First-principles data

InGaZnO₄ (amorphous, quench rate = 270 K/ps), O atom (bonded to 2 In and 2 Ga; 3.16 Å from the defect) at an O vacancy holding one H (charge -1; as H on metal; the missing O was bonded to 2 In and 1 Ga; nearest metals Zn at 1.7 Å, In at 2.0 Å, In at 2.5 Å, Zn at 3.0 Å and Ga at 3.5 Å)
functional: HSE06 on r2SCAN geometries
remark: such values missed their lab check; a learned potential made the glass; it may ionize in a larger cell; metals trap two of the electrons, and in HSE06 such forms are almost never as stable as charge +1
C_Q (e²qQ/h) of ¹⁷O: 3.64 MHz